| Formula | Space group | Case | Theory | Remark | Result |
|---|---|---|---|---|---|
| perovskite-type SrZrO₃ in which tin replaces 6 of the zirconium atoms in 8 formula units | - | single stress-free SQS, space group P21/m, pseudocubic axes a ≤ b ≤ c, single-domain response at 0 K and constant strain | DFT-PBEsol | not checked against measurements | large-signal permittivity along b over ±1 MV/cm 21.4; induced dipole moment per unit volume along b in a 1 MV/cm field 1.81 μC/cm2; stored energy density U under an electric field of 1 MV/cm along b 0.90 J/cm³ |
| wurtzite-phase Al₀.₆₇Sc₀.₃₃N(0001) layer between two molybdenum (110) contacts held at the same potential | - | 8 cation planes thick, ordered alloy with zigzag chains of the rarer cation, bcc Mo strained to fit the film, single domain, with In in place of all the outermost cations at its top interface, polarized away from the top interface, planes counted from the interface that the polarization points away from | r2SCAN+rVV10 | not checked against measurements; an interface reacted | plane-resolved DOS at E = EF in cation plane no. 1 0.16 per eV per cation; plane-resolved DOS at E = EF in cation plane no. 2 0.0092 per eV per cation; plane-resolved DOS at E = EF in cation plane no. 3 0.0028 per eV per cation; plane-resolved DOS at E = EF in cation plane no. 4 0.00034 per eV per cation; plane-resolved DOS at E = EF in cation plane no. 5 0.00034 per eV per cation; plane-resolved DOS at E = EF in cation plane no. 6 0.0016 per eV per cation |
| CoCl₂* + H* → CoCl* + HCl* on CoSi₂(111) (Si termination, precovered with 10.8 H per nm²) | - | periodic surface cell of 1.12 square nanometres | harmonic transition-state theory on RPBE//rev-vdW-DF2 | the layer rearranges into a higher form than its reference, and a lower one may exist; the barrier may be too low, as DFT didn't follow the whole path | log10 k_fwd (s⁻¹ per site, unit coverages) at 200 °C 0.5; log10 k_fwd (s⁻¹ per site, unit coverages) at 300 °C 2.8; log10 k_fwd (s⁻¹ per site, unit coverages) at 400 °C 4.4; log10 of the reverse rate constant in s⁻¹ at 300 °C, per site at unit coverages 7.7 |
| γ-InSe (R3m) with 2 % of the Se atoms substituted by Br, i.e. 3.4×10²⁰ Br per cm³ | - | bulk layered host, neutral dopant superlattice, site next to 3 In on the +z side of its layer, pristine r2SCAN+rVV10 lattice constants, dopant site symmetry 3m, without spin-orbit coupling | r2SCAN on r2SCAN+rVV10 geometries | the same calculation in HSE06 missed its lab check; another form is close in energy, and other methods may prefer it | computed ΔEg on doping (host-like band edges) -0.012 eV |
| polar o-phase (Pca21) Hf₀.₅Zr₀.₅O₂ containing uncompensated O vacancies at a site concentration of 1.56% | - | (111) film, 0% biaxial strain, Hf₁₆Zr₁₆O₆₃ SQS cell, homogeneous polarization switching via Pbcm with O crossing the cation planes | DFT-PBEsol | not checked against measurements | polarisation switching barrier 146.0 meV per formula unit; energy difference between the reversed and initial states at fixed dopant positions -0.1 meV per formula unit; Ps = ΔP/2 along the c axis 66.1 μC/cm2 |
| amorphous oxide of In and Ga in the atomic ratio 1:5 | - | Ga atom (with a share of the trapped electrons; neighbours O at 1.88, 1.91 and 1.93 Å; nearest metal In at 2.66 Å; 1.38 Å from the defect) at an O vacancy (charge 0; the missing O was bonded to 1 In and 2 Ga; nearest metals Ga at 1.4 Å, In at 2.0 Å, Ga at 2.7 Å, Ga at 2.9 Å and Ga at 3.3 Å) | r2SCAN ΔSCF | not checked against measurements; a learned potential made the glass | XPS chemical shift ΔEb of the Ga 2p level relative to its mean in the defect-free film -0.50 eV |
| first intermediate in the aqueous cleavage of the Si-Si bond of SiH(OH)-Si on an edge of a ten-atom cage cut from silicon and capped with H, as on a (100) face (a cluster model of silicon) by F⁻ with NH4⁺ | - | 3 further explicit waters, etchant at 1 mol/L, its parts already together, associative path; at this point: adduct | ωB97M-V/SMD//B3LYP-D4 | - | Wiberg bond index of the Si–Si bond to the leaving group 0.92; central Si atomic charge (IAO) 0.84 e; intrinsic atomic orbital (IAO) charge of the departing silicon -0.01 e; Si-F WBO (newly formed bond) 0.30 |
| Zn in place of one Si atom in the top plane of the Si/Ti-terminated Ti5Si3(0001) surface | - | - | RPBE on rescaled rev-vdW-DF2 geometries | the same calculation in rev-vdW-DF2 missed its lab check on pure metals | substitutional energy of Zn at the Si site (μ_Zn and μ_Si from the pure solids) 1.51 eV; impurity segregation energy, E(this site) − E(same site type 5.1 Å deep) -0.27 eV |
| amorphous oxide with a metal composition of In:Ga:Zn = 1:3:2 | - | interstitial H (charge 0; as H on metal; nearest metals Zn at 1.9 Å, In at 2.2 Å, Ga at 2.2 Å, Ga at 3.1 Å and Ga at 3.3 Å) | DFT-HSE06 | not checked against measurements; a learned potential made the glass; the structure isn't a minimum in HSE06 | energy gained per defect on disproportionation into the two neighbouring charge states, positive if this form is never stable, hydride only at -1 2.02 eV |
| 4H-SiC | P6₃mc | pair made of antisite silicon on the carbon sublattice and antisite carbon on the silicon sublattice, 4H polytype, charge +1, spin 1/2, on the hexagonal site of C and the quasi-cubic site of Si, about Cs symmetry, nucleus: C with 3 C at 1.64 to 1.65 Å and 1 Si at 1.84 Å, part of the defect, 1.84 Å from the atom with the most spin | r2SCAN on HSE06 geometries | in a test radical the isotropic part was over 25% off the all-electron value | A_iso(¹³C) -3.46 MHz; ¹³C anisotropic hyperfine parameter b (A∥ = a + 2b) 0.80 MHz |
| aluminum nitride AlN | - | strontium substitutional on aluminum, charge 0, spin 1/2, about Cs symmetry, nucleus: Al with 4 N at 1.86 to 1.93 Å, 1.93 Å from the atom with the most spin | DD-PBE0 on HSE06 geometries | - | ²⁷Al quadrupolar coupling constant 9.31 MHz; N↑ − N↓ in the atom's Voronoi cell 0.000 electrons |
| AlH₂(acac)(a) → AlH₂(a) + acac(a) on iridium(111) | - | acac: acetylacetonate | RPBE//rev-vdW-DF2 | the barrier may be far too high, as the path may not begin at the reactant's lowest pose | apparent activation energy relative to the gas-phase reactant 0.69 eV |
| (101̄4) NiCl₂ with one additional NiCl₂ unit | - | reaction Ni* + Cl* + HI(g) → NiI* + HCl(g) at the added Ni atom (originally bonded to 4 Cl), in-plane supercell area: 1.44 nm2 | rev-vdW-DF2//r2SCAN+rVV10 | not checked against measurements; its electronic state is in doubt | reaction energy of the ligand uptake step -0.39 eV |
| gas-phase ion-pair formation e⁻ + Ga(NH2)(NHtBu)2 → Ga(NHtBu)2⁺ + NH2⁻ + e⁻ | - | - | r2SCAN-D4//ωB97X-D3(BJ) | not checked against measurements | 0 K thermochemical threshold energy 8.85 eV |
| anti-aligned MgBr₂-on-GaSe bilayer in the AbbA CbA registry | - | anion positions in capital letters, lowest plane first, strained to remove the lattice mismatch | rev-vdW-DF2 | not checked against measurements | valence band edge referenced to the upper vacuum level -5.814 eV; conduction band edge Ec relative to the vacuum level on the upper side -4.062 eV |
| the reaction CoCp2* → Co(cyclo[CCHCHCHCH])(Cp)* + H* on Co/Si-terminated CoSi(100) precovered with 10.2 H per nm² | - | 1.56 nm² cell | optB88-vdW//rev-vdW-DF2 | the same calculation in rev-vdW-DF2 missed its lab check on clean surfaces' barriers; it binds differently on the clean surface | ΔEa,app (covered − clean), with gas-phase reference states 0.44 eV |
| O vacancy with added H and F near the interface of orthorhombic Hf0.5Zr0.5O2(100) on amorphous SiO2 | - | at a depth of 0.7 Å in orthorhombic Hf₀.₅Zr₀.₅O₂, measured from interface 1 | DFT-HSE06 | one site in one model; this method missed its lab check | isotropic Zr-91 hyperfine coupling constant of the atom with the largest spin density, charge state -1 -1.5 MHz |
| aqueous-phase oxidative attack of H₂O₂ on the Ge–Ge bond of a Ge(OH)₂F-GeH₃ cluster representing germanium | - | reactants plus 3 explicit H2O, etchant conc. 1 M, multistep oxidative route | LC-ωPBE-D3(BJ)/SMD//B3LYP-D4 | this method missed its lab check; ωB97M-V's barriers for Ge and SiGe are far above those from measured etch rates | activation free energy at 25 °C (largest rise from the reactants or any earlier minimum) 139.3 kJ/mol; log10 of the pseudo-first-order Eyring rate constant per bond in s⁻¹ at 25 °C and 1 mol/L etchant -11.6 |
| H-H bond scission in adsorbed H₂ to give 2 H* on Rh(211) precovered by 7.5 O nm⁻² | - | periodic surface cell of 1.07 square nanometres | r2SCAN+rVV10//rev-vdW-DF2 | the same calculation in rev-vdW-DF2 missed its lab check on clean surfaces' barriers; the slab's lower magnetic state isn't used | activation energy from the adsorbed reactant 0.01 eV; ETS − E(separately adsorbed products) 0.38 eV; ΔEa,app (covered − clean), with gas-phase reference states 0.26 eV |
| the reactant complex of the gas-phase abstraction Ga(CH3)3 + CF3 → Ga(CH2)(CH3)2 + CHF3 | - | doublet | r2SCAN-D4//ωB97X-D3(BJ) | not checked against measurements | ΔH_298 with respect to the isolated reactants -16.8 kJ/mol |
| glassy In₂O₃ | - | reaction In-O + HCl → In-Cl + H-O of one molecule with one In-O bond, one representative 2.24 Å bond, the attacked indium having 6 O neighbours and the leaving O having 4 In neighbours at 90°, 110° and 167° from the bond, before exposure to the molecule | r2SCAN+rVV10 | a learned potential made the glass | attacked-In Bader charge 1.90 e; partial charge (Bader) on the leaving O -1.32 e |
| alpha-Al2O3 | R-3c | C on O's site next to Y on Al's site, charge 0, spin 1, about C1 symmetry, nucleus: O with 3 Al at 1.83 to 2.02 Å and 1 Y at 2.26 Å, 2.69 Å from the atom with the most spin | PBEsol on HSE06 geometries | - | ¹⁷O A_iso -10.9 MHz; electron–nuclear dipolar coupling constant T for ¹⁷O (A∥ = A_iso + 2T) -4.87 MHz; oxygen-17 quadrupole coupling constant (QCC) 2.59 MHz; N↑ − N↓ in the atom's Voronoi cell 0.060 electrons |
| Nb migration along the hcp Ru (112̄2)[11̄00] symmetric tilt GB | - | - | DFT-r2SCAN | this method missed its lab check | migration energy of the Nb–vacancy pair on Ru sites along [11̄00] 2.23 eV; migration energy of the Nb–vacancy pair on Ru sites along [112̄3̄] 1.69 eV |
| amorphous oxide with a metal composition of In:Ga:Zn = 1:4:1 | - | O atom (bonded to 1 In, 1 Ga and 1 Zn; 3.69 Å from the defect) at interstitial H (charge +1; as a hydroxyl; nearest metals Ga at 2.3 Å, In at 2.5 Å, In at 2.5 Å, Ga at 2.6 Å and Ga at 2.8 Å) | LAK on r2SCAN geometries | such values missed their lab check; a learned potential made the glass | ¹⁷O quadrupolar coupling constant C_Q 4.33 MHz |
| gas-phase oxidative addition NbHCp2 + HI → NbH2Cp2I | - | - | r2SCAN-D4//ωB97X-D3(BJ) | the same calculation in ωB97M-V missed its lab check on transition metals' reaction enthalpies | ΔHr(T = 298 K) -183.7 kJ/mol |
| gas-phase dissociative electron attachment e⁻ + Ti(SiH3)(NMe2)3 → Ti(NMe2)3⁻ + SiH3 | - | - | ωB97M-V//ωB97X-D3(BJ) | not checked against measurements; a ground state's spin is unsure | 0 K thermochemical threshold energy 2.36 eV |
| hafnon (HfSiO₄) | - | pair made of antisite silicon on the hafnium sublattice and a lanthanum substitutional on hafnium, charge -2, spin 1/2, about C1 symmetry, nucleus: Si with 3 O at 1.71 to 1.77 Å, part of the defect and with the most spin | DFT-HSE06 | the isotropic part lacks core polarization | smallest-magnitude principal value of the ²⁹Si hyperfine tensor -2425 MHz; ²⁹Si hyperfine parameter A2 (principal values ordered by magnitude) -2426 MHz; ²⁹Si principal hyperfine coupling constant of largest magnitude -2580 MHz |
| amorphous oxide of In and Zn in the atomic ratio 2:1 | - | O atom (bonded to 4 In; 2.87 Å from the defect) at an O vacancy (charge +2; the missing O was bonded to 3 In; nearest metals In at 2.3 Å, In at 2.7 Å, In at 2.8 Å, Zn at 2.9 Å and Zn at 3.0 Å) | HSE06 on r2SCAN geometries | such values missed their lab check; a learned potential made the glass; includes a lasting rearrangement of the glass | ¹⁷O quadrupolar coupling constant C_Q -4.07 MHz |
| amorphous oxide of Ga and Zn in the atomic ratio 5:1 | - | O atom (neighbours Ga at 1.87 Å (which has 4 O), Ga at 1.88 Å (4 O), Ga at 1.91 Å (3 O); 2.73 Å from the defect) at interstitial H (charge -1; as H on metal; nearest metals Ga at 1.6 Å, Zn at 2.2 Å, Zn at 2.8 Å, Ga at 2.9 Å and Ga at 3.0 Å) | LAK on r2SCAN geometries | such values missed their lab check; a learned potential made the glass; usually not the lowest form at this charge | ¹⁷O quadrupolar coupling constant C_Q 5.72 MHz; electric-field-gradient (EFG) asymmetry η 0.34 |
| amorphous oxide with a metal composition of In:Ga:Zn = 5:1:3 | - | In atom (bonded to 5 O at 2.09 to 2.23 Å), defect-free, melt-quenched sample 6 | r2SCAN with semicore states | such values missed their lab check, which had only other elements; a learned potential made the glass | ¹¹⁵In quadrupolar coupling constant C_Q 267 MHz |
| Ni2Al3 | P-3m1 | B migration by the interstitial mechanism, at rest B takes a site of Ni and pushes that atom out, at the highest saddle for diffusion within the (001) plane, B next to 3 Ni and 3 Al, host Al displaced off the lattice sites | DFT-r2SCAN | - | Bader charge on B -1.21 e; QTAIM atomic basin volume of B 13.6 Å³ |
| zircon-type ZrSiO₄ | - | zinc interstitial defect | DFT-HSE06 | a lower state may be missing; the host's gap may be too narrow; this method missed its lab check | ε(2+/+) − Ev 5.08 eV; Ec − ε(2+/+) 1.38 eV; ε(+/0) − Ev 5.37 eV; Ec − ε(+/0) 1.09 eV |